Simulation summary

| crystal | space group | method | elastic Debye temperature [K] | measured |
|---|---|---|---|---|
| Ga2AlP2Sb | P3m1, trigonal | r2SCAN | 383.0 | - |
| GeSi13 | Cm, monoclinic | MACE-MPA-0 (machine-learned potential) | 528.9 | - |
| indium aluminum arsenide (InAl2As3) | P3m1, trigonal | PBE | 317.4 | - |
| WMo | Cmmm | MACE-MPA-0 (machine-learned potential) | 399.5 | - |
| silver fluoborate | Cmcm, orthorhombic | PBEsol | 182.7 | - |
| potassium zinc telluride (K6ZnTe4) | P63mc, hexagonal | PBE | 153.5 | - |
| NaCl-type gallium monoarsenide | - | PET-OMat-S (machine-learned potential) | 218.5 | GaAs (F-43m): Debye temperature = 362 K (273.2 K, calorimetric) |
| intermetallic InSn | P63/mmc, hexagonal | PBEsol | 124.9 | - |
| tungsten aluminum nitride (WAlN2) | P3m1, trigonal | PBE | 510.0 | - |
| ScSi2TaO8 | I-4m2, tetragonal | LDA | 697.4 | - |
| InAlP2 | P-4m2 | PBE | 377.3 | - |
| intermetallic PdAu3 | P-6m2, hexagonal | PBEsol | 191.9 | - |
| Mg3SeTe2 | P3m1, trigonal | r2SCAN | 214.1 | - |
| hcp indium metal | - | PBE | 71.42 | In (tetragonal, I4/mmm): Debye temperature = 109 K |
| zinc silicon nitride | R-3m, rhombohedral | PBE | 710.1 | - |
| aluminium nitride | - | PBEsol | 914.6 | Debye temperature = 1150 K (298 K) |